MS1 predicts that ZnHg₄SeTe₄ (space group No. 1) (remark: doubtful: it includes the strain energy of another functional's geometry) has an alloy formation enthalpy from the I-4 parent compounds Zn₅SeTe₄ and Hg₅SeTe₄ of 3.443 meV atom⁻¹.